DFT results

crystal	space group	case	functional	remark	result
Hf3S3Se2Te	P3m1, #156	tellurium-site bismuth, 1/4 substitution	vdW-DF-cx	doubtful: it includes the strain energy of another functional's geometry	substitutional energy 1.30 eV
MgAg2Zn	Fm-3m, #225	magnesium-site cadmium, 1/8 substitution	r2SCAN+rVV10+SOC	-	substitutional energy 0.46 eV
EuAuAs(11-20) surface	P6_3/mmc, #194	thickness t = 8.8 Å	r²SCAN	-	density of states N(E) averaged over approximately EF ± 0.2 eV 0.775 states/eV per atom; spin polarization ratio near the Fermi energy 91.04 %; largest local spin magnetic moment μ_spin 6.912 Bohr magnetons
InAu2Sb	Cm, #8	-	r²SCAN	-	theoretical bandgap energy 0.00 eV